DFT results

Crystal & Space group & System & Theory & Remark & Result \\
\hline
monoclinic Cs$_3$Tb$_2$DyS$_6$ & C2/m, No. 12 & antisite Tb on the Cs sublattice, site 4g at 0 0.33 0 & r²SCAN+rVV10 with HSE06 band edges & further charges may be stable & zero-phonon line for hole capture in charge state +1 2.36 eV \\
rhombohedral Sr$_2$CuO$_2$Br & R$\bar{3}$m, No. 166 & antisite O on the Br sublattice & r²SCAN with HSE06 band edges & further charges may be stable & zero-phonon line for electron capture in charge state 0 3.00 eV; E$_{rel}$ (e⁻ capture at q = 0) 0.69 eV; avg. phonon energy (e⁻ capture at q = 0) 49 meV; classical barrier for electron capture by multiphonon emission at a center of charge 0 1.95 eV; E$_{em}$ (radiative e⁻ capture, initial charge 0) 2.32 eV; emission FWHM at 300 K for electron capture in charge state 0 0.50 eV \\
hafnon (hafnium(IV) silicate) & - & Ta at the Si position & HSE06 & - & zero-phonon line for hole capture in charge state 0 5.18 eV; relaxation energy for hole capture in charge state 0 1.27 eV; average vibrational quantum for hole capture by a center of charge 0 71 meV; Huang–Rhys factor S (lower bound, hole capture, q = 0) 17.9; classical barrier height E$_b$ for nonradiative h⁺ capture at q = 0 3.01 eV; luminescence peak if a centre of charge 0 captures a hole radiatively 3.91 eV \\
monoclinic Rb$_2$AgAs$_3$Se$_6$ & P2$_1$/c, No. 14 & Se vacancy, site 4e at 0.25 0.58 0.96 & r²SCAN+rVV10 with HSE06 band edges & further charges may be stable & zero-phonon line for electron capture in charge state +2 1.80 eV; E$_{rel}$ (e⁻ capture at q = +2) 0.50 eV; avg. phonon energy (e⁻ capture at q = +2) 15 meV; Huang–Rhys factor (lower bound) for electron capture in the +2 charge state 32.4; classical barrier for electron capture by multiphonon emission at a center of charge +2 0.85 eV; E$_{em}$ (radiative e⁻ capture, initial charge +2) 1.30 eV \\